DFT results

formula & space group & theory & density of states at the Fermi level [per eV per atom] \\
\hline
Nb-Rh-Au compound NbRh₂Au & Pmmn & DFT-r2SCAN & 0.60 \\
Fe4Pt5 & I4/mmm & DFT-r2SCAN & 0.77 \\
YAm5N6 & C2/m & DFT-r2SCAN & 0.82 \\
MoPt5 & Cmmm & DFT-r2SCAN & 0.96 \\
Li-Ru-Pd-Ga compound Li₄RuPdGa₂ & P4̄m2 & DFT-r2SCAN & 0.30 \\
Sc-Ti compound ScTi₂ & Cmcm & DFT-r2SCAN & 0.46 \\
hafnium aluminum germanide (Hf₂AlGe₄) & P4̄m2 & DFT-r2SCAN & 0.27 \\
tantalum niobium antimonide (TaNb₄Sb₄) & I4/m & DFT-r2SCAN & 0.43 \\
scandium titanium aluminum nitride (Sc₂TiAlN) & P4/mmm & DFT-r2SCAN & 0.50 \\
Nb-Mn-Ir-Ga compound NbMnIrGa & F4̄3m & DFT-r2SCAN & 0.53 \\
Y-Cu-Au compound Y₆Cu₂Au & Immm & DFT-r2SCAN & 0.81 \\
Ta-W-Mo compound TaWMo₂ & Immm & DFT-r2SCAN & 0.38 \\
Hf-Ti-In compound Hf₅TiIn₆ & Immm & DFT-r2SCAN & 0.59 \\
Cu-Zn-Ga compound CuZnGa₄ & I4/mcm & DFT-r2SCAN & 0.24 \\
Zr-Cu-Ga-Al compound Zr₂Cu₄GaAl & P3̄m1 & DFT-r2SCAN & 0.38 \\
Y-Sc compound YSc & C2/m & DFT-r2SCAN & 1.02 \\
Mg-Ir-Cu compound Mg₆IrCu₅ & Cmmm & DFT-r2SCAN & 0.34 \\
Pd-In-Sn compound PdInSn₃ & C2/m & DFT-r2SCAN & 0.29 \\
Nb-Ga-Al compound Nb₆GaAl & Pm3̄ & DFT-r2SCAN & 1.44 \\
Ca-In-Sn compound CaIn₄Sn & Cmcm & DFT-r2SCAN & 0.46 \\
molybdenum chromium arsenide (MoCrAs₂) & Imm2 & DFT-r2SCAN & 0.33 \\
La3PtAl3Ge2 & P-62m & DFT-r2SCAN & 0.53 \\
Y-Cu-Al compound YCuAl₃ & I4mm & DFT-r2SCAN & 0.25 \\
La-Ru-Al compound LaRuAl₄ & Pmma & DFT-r2SCAN & 0.40 \\